First-principles data

Crystal; Symmetry; System; Method; Remark; IP [eV]; experiment
SeTeW; P-3m1, no. 164; 2D sheet, 2 monolayers; rev-vdW-DF2; -; 4.37; -
(11-20)-oriented CCaFKO3 surface; P-6m2, no. 187; thickness t = 10.3 Å; r²SCAN; -; 6.02; -
Ge2SbScSe5; P3m1, no. 156; 2D sheet, 1L nanosheet; rev-vdW-DF2; doubtful; 6.34; -
(001)-oriented pyrite-type O2Sn surface; -; thickness t = 7.8 Å; GGA-PBE; -; 7.22; O2Sn (P42/mnm): ionisation energy 7.9 eV (valence band maximum relative to vacuum)
ordered GaSe0.5S0.5; -; neutral selenium vacancy (VSe) in a sheet, supercell size: 32 atoms; HSE; doubtful; 6.08; -
(100)-oriented ordered Zr0.5Ti0.5O2 surface; I-4m2, no. 119; thickness t = 3.9 Å; GGA-PBEsol; -; 7.25; -
monoclinic Li2ZrO3; C2/c; (010) surface, 9.1 Å film; HSE06@PBE; -; 6.71; -
BiSbSe2Te; R3m; sheet, 3 layers; HSE; doubtful; 5.45; -
(11-20)-oriented CdLi4P2 surface; R-3m, no. 166; thickness t = 4.4 Å; BLYP; -; 3.30; -
ordered GaTe0.5Se0.5; R3m, no. 160; 2D sheet, 3 monolayers; HSE06@PBE; doubtful; 4.80; -
Zn5S3Se2; C2; (100) surface, 17.3 Å film; r2SCAN+D3(BJ); -; 5.95; -
Sc3Sb3SeS2Te6; -; sheet; GGA-PBEsol; doubtful; 4.20; -
AlP; -; slab model of the (110) surface, with a thickness of about 12 Å; GGA-PBEsol; -; 5.74; -
(11-20)-oriented α-GeTe surface; R3m, no. 160; thickness t = 10.5 Å; GGA-PBE; -; 4.87; -
BN; Fmm2, no. 42; 2D sheet, 3 monolayers; revPBE; -; 5.61; -
(0001)-oriented AgLi2P surface; P63/mmc, no. 194; thickness t = 7.7 Å; PW91; -; 2.10; -
(010)-oriented HgP4 surface; P21/c, no. 14; thickness t = 13.0 Å; PBE0@PBE; -; 5.54; -
(11-20)-oriented ordered In0.5Ga0.5N surface; P3m1, no. 156; thickness t = 5.0 Å; GGA-PBEsol; -; 5.34; -
(010)-oriented ordered Sn0.5Ge0.5S surface; Cm, no. 8; thickness t = 5.8 Å; HSE06@PBE; -; 4.30; -
(10-10)-oriented ordered CsCl0.5Br0.5 surface; R-3m, no. 166; thickness t = 8.9 Å; HSE06@PBE; -; 6.07; -
(110)-oriented N2ScY surface; P4/mmm, no. 123; thickness t = 9.4 Å; r²SCAN; -; 3.23; -
InGa3Se4; Cm; sheet, 2 layers; rev-vdW-DF2; doubtful; 5.79; -
BP; P63/mmc, no. 194; 2D sheet, 3 monolayers; vdW-DF-C09; -; 5.34; -
(111)-oriented antifluorite K2Te surface; -; thickness t = 19.0 Å; GGA-PBE; -; 3.52; -
(110)-oriented O4SiZr surface; I41/amd, no. 141; thickness t = 9.4 Å; r²SCAN; -; 8.14; -
BiSbTe3; R3m, no. 160; 2D sheet, 2 monolayers; PBE+D3(BJ); doubtful; 4.83; -
(100)-oriented Bi2O2Se surface; I4/mmm, no. 139; thickness t = 3.9 Å; GGA-PBEsol; -; 4.99; Bi2O2Se (I4/mmm): ionisation energy 5.1 eV (n-type, valence band level)
(110)-oriented CrCsLiO4 surface; F-43m, no. 216; thickness t = 11.6 Å; GGA-PBE; doubtful; 6.15; -
(11-20)-oriented ordered ZnSe0.5Te0.5 surface; P3m1, no. 156; thickness t = 4.2 Å; HSE06@PBE; -; 6.40; -
zinc-blende GaP; F-43m; (110) surface, 11.5 Å film; MS2; -; 5.58; ionisation energy 5.98 eV (single crystal, (110) face, 1x1 surface)
tetragonal SiS2; I-42d; (110) surface, 7.6 Å film; HSE; -; 7.51; -
(110)-oriented B3 AlAs surface; -; thickness t = 4.1 Å; PBEsol+D3; -; 5.53; AlAs (F-43m): ionisation energy 6 eV